Calculated properties

formula	system	method	remark	result
bare Mo(110)	reaction [C6H17N2Si]* + Mo(PhEt)2 → [C6H17N2Si]Mo(PhEt)* + PhEt (Mo(PhEt)2 = bis(ethylbenzene)molybdenum) at a full inhibitor layer of bis(dimethylamino)dimethylsilane (bound by SiMe2(NMe2)2 → SiC6H17N2* + ½ H2; 2.0 per nm²), 1.54 nm² cell	rev-vdW-DF2//r2SCAN+rVV10	not checked against measurements; a structure isn't fully relaxed	energy of the separated products relative to the separated reactants 2.40 eV
B-transfer step from adsorbed BNB to the Ru(10-15) surface, BNB* → BN* + B*	-	optB88-vdW//rev-vdW-DF2	not checked against measurements	reaction energy E_rxn, non-interacting separate adsorbates -0.24 eV